Crystal & Space group & Case & Method & Remark & Result & experiment \\
\hline
Co2 Ni1 O4 Si1 & Fmm2 & - & PBEsol & doubtful: it relaxed to a cell whose proportions differ from the given one's by over 8% & electronic DOS in a window of about ±0.2 eV centered on the Fermi energy 0.337 states/eV per atom; near-EF spin polarization -99.28 %; maximum site-projected spin moment 2.231 Bohr magnetons & - \\
Al3 Np1 & Pm-3m & - & r2SCAN & - & maximum site-projected spin moment 3.538 Bohr magnetons & ordered moment 1.2 μB (AuCu3 type, for Np, neutron diffraction or Mössbauer) \\
Ba1 I1 Lu1 O6 & P312 & - & PBEsol+SOC & - & computed minimum direct band gap 2.196 eV & - \\
Al3Te2Se2 & C2/m & on the lattice of Sc3Te2Se2 & PET-OMat-S (machine-learned potential) & - & Hill-averaged shear modulus GH 22.74 GPa; VRH Young's modulus 54.33 GPa; Poisson's ratio (Hill) 0.195; aggregate compressional wave velocity VP 3.615 km s⁻¹; transverse wave speed cT in a polycrystalline solid 2.226 km s⁻¹; Debye temperature from elastic constants 248.3 K & - \\